| compound | space group | case | functional | remark | result |
|---|---|---|---|---|---|
| the gas-phase ion-pair formation e⁻ + PCl2(SMe) → PCl(SMe)⁺ + Cl⁻ + e⁻ | - | - | r²SCAN-D4//ωB97X-D3(BJ) | not checked against measurements | thermochemical threshold energy at 0 K 7.22 eV |
| Ge3≡Ge• dangling bond near the HfO$_{2}$/Ge(001) interface | - | 0.7 Å into the Ge from interface 2, the lower (001) face of Ge against HfO2, total charge 0, reaction: Ge• + H2 → Ge-H + H | HISS | one path at one site in one model; the released atom ends up bonded, not free; an end point may not be fully relaxed; may include a change elsewhere in the stack; more than one step, with one saddle converged; the path dips below its start; not checked against measurements | forward barrier 0.82 eV |
| Si(001)-(2×1) surface covered with adsorbed hydrogen | - | band of the scissor of SiH2 bonded to two Si (one mode per cell) at the reacting site before the step H* + H* → H2(g) (with both atoms from the first of two neighbouring top atoms that aren't dimerised (SiH-H and GeH-H); each site atom also has an outer H), 2.4 nm² surface cell | GGA-PBEsol | not checked against measurements | infrared intensity (per cell, field normal to the surface) 12 km/mol |
| gas-phase dissociative ionization e⁻ + SiMe(NH2)2 → Si(NH2)2 + CH3⁺ + 2 e⁻ | - | - | PBE0-D3(BJ)//ωB97X-D3(BJ) | not checked against measurements | thermochemical threshold energy at 0 K 11.75 eV |
| elementary step SiCl(CH$_{3}$)$_{2}$* + * → Si(CH$_{3}$)$_{2}$* + Cl* on Ni(111) | - | - | rev-vdW-DF2 | not checked against measurements | reaction energy (each species adsorbed separately) -0.42 eV |
| nickel monosilicide | Pnma | free-standing 1.34 nm thick (010) film, thickness of 8 atomic planes | r²SCAN | not checked against measurements | excess energy over the bulk crystal (0 K) 0.224 eV/atom; excess energy per nominal surface area (0 K) 2.02 J/m² |
| Rh(C$_{2}$H$_{4}$)$_{2}$(acac)(ads) → Rh(C$_{2}$H$_{4}$)$_{2}$(ads) + acac(ads) on Rh(111) | - | acac: acetylacetonate | harmonic transition-state theory on optB88-vdW//rev-vdW-DF2 | the same calculation in rev-vdW-DF2 missed its lab check on barriers; it probably has a faster way to split | log10 of the forward rate constant in s⁻¹ (200 °C) 9.0; log10 of the forward rate constant in s⁻¹ (300 °C) 9.9; log10 of the forward rate constant in s⁻¹ (400 °C) 10.5; log10 of the backward rate constant in s⁻¹ (300 °C, per site at unit coverages) 8.4; log10 of the reaction probability per collision from the gas (300 °C) 0.0 |
| amorphous InGaZnO$_{4}$ | - | In atom (with a share of the trapped electrons; neighbours O at 2.10, 2.30 and 2.34 Å; nearest metal In at 2.82 Å; 2.56 Å from the defect) at interstitial H (charge -1; as a hydroxyl; nearest metals In at 2.5 Å, In at 2.5 Å, In at 2.6 Å, Zn at 2.9 Å and Ga at 3.1 Å) | LAK on r²SCAN geometries | such values missed their lab check, which had only other elements; a learned potential made the glass; metals trap two of the electrons, and in HSE06 such forms are almost never as stable as charge +1; includes a lasting rearrangement of the glass | quadrupole coupling C_Q of ¹¹⁵In -410 MHz; field-gradient asymmetry η 0.16 |
| initially bare monoclinic HfO2(-111), after replacing 6.9 O per nm² by 2 Br each | - | 1.31 nm² cell | HSE06//r²SCAN+rVV10 | a rebuilt layer, which a real surface needn't reach | highest occupied level of the slab (relative to vacuum) -8.01 eV; lowest unoccupied level of the slab (relative to vacuum) -4.22 eV |
| a-InGaZnO (In:Ga:Zn = 1:3:2) | - | Ga atom (neighbours O at 1.81, 1.83 and 1.84 Å; nearest metal Ga at 2.77 Å; 1.84 Å from the defect) with the most spin in its sphere at an O vacancy (charge +1; the missing O was bonded to 1 In and 2 Ga; nearest metals Ga at 1.8 Å, Ga at 1.8 Å, In at 2.5 Å, Ga at 3.0 Å and Zn at 3.2 Å) | r²SCAN | not checked against measurements; a learned potential made the glass; this method's Ga and In couplings were 30 to 70% too small in two measured radicals; the isotropic part lacks core polarization; this form is never the stable one in HSE06 | isotropic ⁶⁹Ga hyperfine coupling 959 MHz; principal ⁶⁹Ga hyperfine value (smallest in size) 892 MHz; principal ⁶⁹Ga hyperfine value (middle in size) 898 MHz; principal ⁶⁹Ga hyperfine value (largest in size) 1087 MHz |
| zeta-niobia | - | niobium-site germanium | r²SCAN with HSE06 band edges | such peaks were too low in GaN; this method missed its lab check on levels | emission peak if radiative (electron capture at charge 0) 2.29 eV |
| Heusler YPd2Pb | Fm-3m | r2SCAN structure | HSE | the lattice has imaginary phonons at 295 K in one or more functionals | product ρλ of resistivity and mean free path (constant mean free path) 13.4 ×10⁻¹⁶ Ω m² |
| uncovered (111) face of CoSi$_{2}$ with a terminal silicon–cobalt–silicon trilayer | - | surface Co atom (bonded to H and 7 Si; 0.5 Å below the adsorbate-free surface's top heavy atom) beside reacted SiH4 (split into SiH3 (on Co) and H (on Co and Si)), θ = 0.91 nm⁻² | RPBE ΔSCF on r²SCAN+rVV10 geometries | its lab check passed, but had no case like this; its calibration, in a metal, may not carry over; other products may be lower | core-level Co 2p3/2 binding energy (from the Fermi level, calibrated to one measured line) 778.49 eV |
| bare (110) face of RuAl | - | N atom (bonded to 2 Ru and Al of the surface) of adsorbed atomic N, θ = 1.00 nm⁻² | r²SCAN ΔSCF on r²SCAN+rVV10 geometries | its lab check passed, but had no case like this | core-level N 1s binding energy (from the Fermi level, calibrated to one measured line) 396.89 eV |
| substitutional Pb_Hf defect at the (010) 180° domain wall of Pca2_1 Hf$_{0.5}$Zr$_{0.5}$O$_{2}$ | - | for a defect in the 0 charge state at (0, 0, 0) of the nonpolar parent cell, one per 53 Å² of wall, cation layers alternating along c, tetragonal distortion inverted, polar layers in registry, Pbca-like wall advancing as O moves through the cation plane | LDA on r²SCAN+rVV10 geometries | not checked against measurements | barrier for the wall to step through the defect (easier direction) 0.818 eV; barrier for the wall to step through the defect (harder direction) 0.847 eV; highest overall climb for the wall to pass the defect (easier direction) 0.835 eV; highest overall climb for the wall to pass the defect (harder direction) 0.847 eV; barrier for the same area of wall without the defect 0.766 eV |
| NaCl-type AlN with Ga substituting 8.33% of the cations | - | relaxed lattice parameters and positions (zero stress), one Al$_{44}$Ga$_{4}$N$_{48}$ SQS, no configurational averaging | HSE06 on r²SCAN+rVV10 geometries | the same calculation in r2SCAN+rVV10 missed its lab check | energy relative to the wurtzite phase 360.0 meV per formula unit |
| the gas-phase dissociative ionization e⁻ + Mg(OMe)2 → Mg(OMe)⁺ + OCH3 + 2 e⁻ | - | - | r²SCAN-D4//ωB97X-D3(BJ) | not checked against measurements | thermochemical threshold energy at 0 K 11.20 eV |
| gaseous SnMe(OMe)3 | - | name: trimethoxo(methyl)tin | binary-encounter-Bethe (BEB) theory on Hartree-Fock orbitals with an ωB97M-V threshold | not checked against measurements | total electron-impact ionization cross section at 10 eV 0.0434 Å²; total electron-impact ionization cross section at 12 eV 0.657 Å²; total electron-impact ionization cross section at 15 eV 2.14 Å²; total electron-impact ionization cross section at 20 eV 5.88 Å²; total electron-impact ionization cross section at 30 eV 12.1 Å²; total electron-impact ionization cross section at 50 eV 17.7 Å² |
| gas-phase dissociation Mo(OEt) → Mo + OEt | - | - | CCSD(T)//ωB97X-D3(BJ) | not checked against measurements; a structure keeps a stray imaginary mode | bond dissociation energy at 0 K 3.07 eV |
| Ti(CH$_{3}$)Cl* → TiCl* + CH$_{3}$* on the Al-terminated γ-TiAl (110) surface | - | - | harmonic transition-state theory on r²SCAN+rVV10//rev-vdW-DF2 | the same calculation in rev-vdW-DF2 missed its lab check on barriers; the energy of spin polarization is rev-vdW-DF2's; the slab's lower magnetic state isn't used | log10 of the forward rate constant in s⁻¹ (200 °C) 0.9; log10 of the forward rate constant in s⁻¹ (300 °C) 3.1; log10 of the forward rate constant in s⁻¹ (400 °C) 4.7; log10 of the backward rate constant in s⁻¹ (300 °C, per site at unit coverages) 9.5 |
| substrate-free ZrO$_{2}$ film with a thickness of 12 cation layers, cut parallel to the (101) plane of the polar Pca21 crystal | - | c as polar axis, positive polar surface functionalized with OH⁻ and negative one with H⁺, areal density 1 per 37 Å² each | r²SCAN on r²SCAN+rVV10 geometries | not checked against measurements; rough, as the bare film leaves this phase | energy change from the bare film (per pair of charges put on the faces, taking up H2O, negative if favorable) -2.982 eV |
| an isolated pair of neutral Cr and Fe atoms | - | lowest electronic state found, relative to the separate atoms | scalar-relativistic CCSD(T) | not checked against measurements | interaction energy (2 Å apart) 0.057 eV |
| CuNiSb$_{2}$ | P$\bar{3}$m1 | at the r2SCAN equilibrium geometry | HSE | - | mean Fermi velocity 11.0 ×10⁵ m/s |
| an N vacancy near the interface of Si3N4 on Si(001) | - | 2.1 Å into the amorphous Si3N4 from interface 1, total charge +1, reaction: among the atoms of the N vacancy + H2, a step that breaks Si-Si and H-H and forms Si-H and Si-H | r²SCAN | one path at one site in one model; a more direct path may be much lower; only H's modes are counted; not checked against measurements | zero-point correction to the forward barrier (with hydrogen) 0.005 eV; zero-point correction to the forward barrier (with deuterium) 0.003 eV; zero-point correction to the reverse barrier (with hydrogen) -0.105 eV; zero-point correction to the reverse barrier (with deuterium) -0.074 eV; zero-point correction to the reaction energy (with hydrogen) 0.109 eV; zero-point correction to the reaction energy (with deuterium) 0.077 eV |